We ran r2SCAN+U on CoMg$_2$O$_8$V$_2$ (space group Cmce) and found that its thermal-conductivity-weighted median phonon mean free path Λ$_{50}$ at 300 K (Boltzmann transport, r2SCAN with Hubbard U) is 46.4 nm and its four-phonon scattering fraction for heat-carrying modes at 300 K from the Boltzmann transport equation with r2SCAN+U is 4.0 %.

When Mg2NiZn3 (space group R-3m) is calculated with r2SCAN, from the Fermi surface, the ⟨ħω_p⟩ is 5.68 eV.

We ran DFT-r2SCAN on Cd$_7$MgO$_8$(0001) (space group P3m1) (remark: may be polar) and found that its γ$_{surf}$ is 1.15 J/m^2.

When TlAs (space group C2/m) is calculated with DFT-r2SCAN, the net magnetization is 0.00 μB/atom.

When Zn3AlRhO6 (space group R3m) is calculated with DFT-r2SCAN, the E$_f$ is -1.84 eV atom⁻¹.

We ran DD-r2SCANH with spin-orbit coupling on K2CuNbS4 (space group Fddd) and found that its smallest vertical gap relative to the band gap E$_g$, both from DD-r2SCANH is 0.20 eV.

We ran DFT-r2SCAN on pre-perovskite PbTiO3 (space group I4/m) and found that its lattice contribution to the thermal conductivity at 300 K, maximized over direction (Boltzmann equation, r2SCAN functional) is 2.98 W/m·K.

When AlGa$_2$Sb$_3$ (space group I$\bar{4}$m2) is calculated with DFT-HSE06, the computed electronic band gap is 1.18 eV.

We ran DFT-r2SCAN on trigonal barium disilicide and found that its G is 42 GPa and its E-modulus is 100 GPa.

We ran r2SCAN with independent particles and G0W0's gap, at 365 nm on double perovskite strontium magnesium tungstate (space group I4/m) (gap: G0W0, wavelength: 365, thickness: 500) and found that its refractive index n at 365 nm (below the direct band gap) is 2.13 and its refractive-index anisotropy Δn at 365 nm (when below the direct energy gap) is 0.007.

We ran DD-r2SCANH with spin-orbit coupling on La$_2$O$_4$Zn (space group Pnma) and found that its computed electronic band gap is 5.38 eV.

We ran r2SCAN, with independent particles on La$_3$OSn (space group Pm$\bar{3}$m) and found that its k$_{film}$(193 nm) is 1.75, its thin-film refractive index (n) at λ = 193 nm is 0.92 and its thickness needed to block 193 nm light to OD 3 is 65 nm.

We ran DFT-r2SCAN on gamma-indium(III) selenide and found that its lattice contribution to the thermal conductivity at 300 K, maximized over direction (Boltzmann equation, r2SCAN functional) is 1.28 W/m·K.

When In$_2$SnTe (space group I$\bar{4}$2d) (temperature: 300, grain: 20) is calculated with Boltzmann equation in PET-MAD, on a structure that the potential relaxed and DFT didn't, the mean ratio of phonon linewidth to phonon frequency at 300 K from the Boltzmann equation with MLIP force constants is 1.37 %, the wave-like tunneling fraction of κ$_L$ at 300 K from the Boltzmann transport equation with a machine learning potential is 1.63 %, the relative weight of the four-phonon channel in the scattering of phonons that carry heat, from MLIP-based Boltzmann transport at 300 K is 16.2 % and the Λ$_{50}$ at 300 K (phonon BTE, MLIP) is 139.7 nm.

When BaMgO$_2$ (space group P3$_1$21) is calculated with B3LYP, the volume is 17.4 A^3/atom.

We ran r2SCAN+U on CuNbO$_3$ (space group R3c) and found that its computed electronic band gap is 1.51 eV. Experiment gives CuNbO3 (phase not stated) a band gap of 2.0 eV (approximate).